When PdRh$_2$Cu$_4$Cr in P-4m2, #115 is calculated with PET-OMat-S (machine-learned potential), the V/N is 13.0 Å³ per atom.
We ran GFN1-xTB (tight binding) on Rh in Fm-3m (+2.4% uniaxial strain along [111]) and found that its strain energy is 6.473 meV per atom and its stress along the uniaxial loading direction (positive for tension) is 5.333 GPa.